When Pd on Si(111) is calculated with r2SCAN with HSE06 band edges, the barrier height Φ_Bn is 0.625 eV and the barrier height Φ_Bp is 0.494 eV. In experiments on Pd on Si, the Schottky barrier for electrons is 0.8 eV (300 K, n-type, highest reported value) and the Schottky barrier for holes is 0.488 eV (p-type, I-V). We ran r2SCAN+rVV10 with HSE06 band edges on Cu(110) [Fm-3m]/In2O3(110) [Ia-3] (remark: this method failed a lab check: a barrier's change between two metals on one substrate) and found that its barrier height Φ_Bn is -0.185 eV and its barrier height Φ_Bp is 2.79 eV. We ran r2SCAN+rVV10 with HSE06 band edges on TbAs(100) [Fm-3m]/CaIn2P2(0001) [P6_3/mmc] (remark: this method failed a lab check: a barrier's change between two metals on one substrate; 4f levels left out) and found that its barrier height Φ_Bn is 1.06 eV and its barrier height Φ_Bp is 0.0822 eV. We ran r2SCAN+rVV10 with HSE06 band edges on Zr(10-10) [P6_3/mmc]/CdP2(010) [Pna2_1], lattice match 2 (remark: this method failed a lab check: a barrier's change between two metals on one substrate) and found that its barrier height Φ_Bn is 0.828 eV and its barrier height Φ_Bp is 1.29 eV. We ran r2SCAN+rVV10 with HSE06 band edges on Cmcm Pd3S(001) on P-3m1 La2O2S(0001) (remark: this method failed a lab check: a barrier's change between two metals on one substrate) and found that its barrier height Φ_Bn is 2.26 eV and its barrier height Φ_Bp is 1.83 eV. We ran r2SCAN+rVV10 with HSE06 band edges on a CuZn(110) coating on ZrO2-ended BaZrO3(001) (cubic perovskite type) and found that its barrier height Φ_Bn is 1.67 eV. When Ac(100) [Fm-3m]/NaInSe2(10-14) [R-3m] is calculated with r2SCAN+rVV10 with HSE06 band edges (remark: this method failed a lab check: a barrier's change between two metals on one substrate), the barrier height Φ_Bn is 0.00908 eV and the barrier height Φ_Bp is 1.77 eV. We ran r2SCAN+rVV10 with HSE06 band edges on a Sb(0001) coating on SiO2(110) (rutile structure) and found that its barrier height Φ_Bn is 3.00 eV. When ThSe(100) [Fm-3m]/NbFeSb(100) [F-43m] is calculated with r2SCAN+rVV10 with HSE06 band edges (remark: this method failed a lab check: a barrier's change between two metals on one substrate), the barrier height Φ_Bn is 0.253 eV and the barrier height Φ_Bp is 1.00 eV. We ran r2SCAN+rVV10 with HSE06 band edges on monolayer arsenene on AuAl2(111) (remark: this method failed a lab check: a barrier's change between two contacts, against spectra) and found that its barrier height Φ_Bn is 0.627 eV and its barrier height Φ_Bp is 1.48 eV. When IrGe on ZnTe(110) is calculated with r2SCAN with HSE06 band edges (remark: this method failed a lab check: a barrier's change between two contacts on one III–V crystal; this method failed a lab check: a barrier's change between two nitrides or other such compounds on Si or Ge), the barrier height Φ_Bn is 1.16 eV and the barrier height Φ_Bp is 0.797 eV. We ran r2SCAN+rVV10 with HSE06 band edges on P63/mmc Dy(10-10) on Pnma GeSe(100), fit 3 (remark: this method failed a lab check: a barrier's change between two metals on one substrate; 4f levels left out) and found that its barrier height Φ_Bn is 0.123 eV and its barrier height Φ_Bp is 1.21 eV. We ran r2SCAN+rVV10 with HSE06 band edges on LaMg3(111) [Fm-3m]/SiC2N4(111) [Pn-3m] (remark: this method failed a lab check: a barrier's change between two metals on one substrate) and found that its barrier height Φ_Bn is 1.56 eV and its barrier height Φ_Bp is 4.01 eV. When Fm-3m YSe(100) on P-4m2 InGaSb2(001) [zincblende (100)] is calculated with r2SCAN+rVV10 with HSE06 band edges (remark: this method failed a lab check: a barrier's change between two metals on one substrate), the barrier height Φ_Bn is -0.250 eV and the barrier height Φ_Bp is 0.363 eV. When PtSi(100) [Pnma]/AlInN2(100) [Pmc2_1] [wurtzite (11-20)], lattice match 2 is calculated with r2SCAN+rVV10 with HSE06 band edges (remark: this method failed a lab check: a barrier's change between two metals on one substrate), the barrier height Φ_Bn is 0.550 eV and the barrier height Φ_Bp is 1.96 eV. We ran r2SCAN+rVV10 with HSE06 band edges on monolayer PtS2 on Cd(10-10) (remark: this method failed a lab check: a barrier's change between two contacts, against spectra) and found that its barrier height Φ_Bn is 0.741 eV and its barrier height Φ_Bp is 1.91 eV. When the Yb3Ge5/InAlP2(001) metal-semiconductor junction is calculated with r2SCAN with HSE06 band edges (remark: this method failed a lab check: a barrier's change between two contacts on one III–V crystal; this method failed a lab check: a barrier's change between two nitrides or other such compounds on Si or Ge), the barrier height Φ_Bn is 0.697 eV and the barrier height Φ_Bp is 1.53 eV. When Hf5Te4(100) [I4/m]/Ca2SiO4(010) [Pnma] is calculated with r2SCAN+rVV10 with HSE06 band edges (remark: this method failed a lab check: a barrier's change between two metals on one substrate), the barrier height Φ_Bn is 1.23 eV and the barrier height Φ_Bp is 4.70 eV. We ran r2SCAN+rVV10 with HSE06 band edges on Pt(110) [Fm-3m]/Li3N(10-10) [P6/mmm] (remark: this method failed a lab check: a barrier's change between two metals on one substrate) and found that its barrier height Φ_Bn is 0.520 eV and its barrier height Φ_Bp is 1.49 eV. When Fm-3m Al(110) on P21/c GeS2(001) is calculated with r2SCAN+rVV10 with HSE06 band edges (remark: this method failed a lab check: a barrier's change between two metals on one substrate), the barrier height Φ_Bn is 1.07 eV and the barrier height Φ_Bp is 2.39 eV. When Co(0001) [P6_3/mmc]/Mg3Sb2(10-11) [P-3m1] is calculated with r2SCAN+rVV10 with HSE06 band edges (remark: this method failed a lab check: a barrier's change between two metals on one substrate), the barrier height Φ_Bn is -0.128 eV and the barrier height Φ_Bp is 0.645 eV. When V on BAs(110) is calculated with r2SCAN with HSE06 band edges (remark: this method failed a lab check: a barrier's change between two contacts on one III–V crystal; this method failed a lab check: a barrier's change between two nitrides or other such compounds on Si or Ge), the barrier height Φ_Bn is 1.08 eV and the barrier height Φ_Bp is 0.678 eV. When Fm-3m Cu(100) on Pca21 CoAsS(100), fit 4 is calculated with r2SCAN+rVV10 with HSE06 band edges (remark: this method failed a lab check: a barrier's change between two metals on one substrate), the barrier height Φ_Bn is 0.787 eV and the barrier height Φ_Bp is 0.998 eV. When Ta5N6(0001) [P6_3/mcm]/Te4O9(0001) [R-3] is calculated with r2SCAN+rVV10 with HSE06 band edges (remark: this method failed a lab check: a barrier's change between two metals on one substrate), the barrier height Φ_Bn is 0.405 eV and the barrier height Φ_Bp is 3.22 eV.